Calculated properties

crystal	theory	remark	result
orthorhombic AgCu2PS4(010) deposited on trigonal HfS2(0001)	r2SCAN+rVV10	-	work of separation 0.29 J/m²; shortest distance across 3.42 Å; interface dipole -0.01 eV
Pd(111) on SiO2(110) (rutile structure)	r2SCAN+rVV10	-	spacing 1.95 Å
cubic MgAl2O4(100)/monoclinic Al2O3(100) heterojunction	r2SCAN+rVV10 with HSE06 band edges	-	valence offset (film less substrate) -0.71 eV; conduction offset (film less substrate) -0.07 eV
hexagonal NdGa2(0001) deposited on rhombohedral Al2O3(0001)	r2SCAN+rVV10	this method failed a lab check: work of separation	work of separation 1.96 J/m²
hexagonal TaSi2(0001) deposited on tetragonal Cu2ZnGeSe4(001)	r2SCAN+rVV10	-	shortest distance across 2.29 Å; interface dipole -0.58 eV
P42/n Zr3Ge(110) on P31c Si3N4(10-10)	r2SCAN+rVV10 with HSE06 band edges	this method failed a lab check: a barrier's change between two metals on one substrate	electron barrier 3.48 eV; hole barrier 2.66 eV
rhombohedral RbNdSe2(10-11)/rhombohedral AlF3(11-20) heterojunction	r2SCAN+rVV10 with HSE06 band edges	4f levels left out	valence offset (film less substrate) 6.43 eV; conduction offset (film less substrate) -1.81 eV
1L-phosphorene in contact with W(110)	r2SCAN+rVV10 with HSE06 band edges	the sheet didn't stay whole; this method failed a lab check: a barrier's change between two contacts, against spectra	electron barrier 0.573 eV; hole barrier 0.944 eV
tetragonal Ba4Sb2O(001) deposited on cubic GaP(110)	r2SCAN+rVV10	-	work of separation 0.60 J/m²; shortest distance across 2.82 Å; interface dipole -1.37 eV
NaCl-type TbAs(100)/cubic CdTe(100) Schottky contact	r2SCAN+rVV10 with HSE06 band edges	this method failed a lab check: a barrier's change between two metals on one substrate; 4f levels left out	electron barrier 0.62 eV; hole barrier 0.67 eV
monoclinic Nb2Se3(10-1)/bixbyite Lu2O3(100) Schottky contact	r2SCAN+rVV10 with HSE06 band edges	this method failed a lab check: a barrier's change between two metals on one substrate	electron barrier 2.02 eV; hole barrier 3.69 eV
C2/m CuAl(001) on P-4m2 AlInP2(100) [zincblende (110)]	r2SCAN+rVV10	-	shortest distance across 2.27 Å; interface dipole -0.06 eV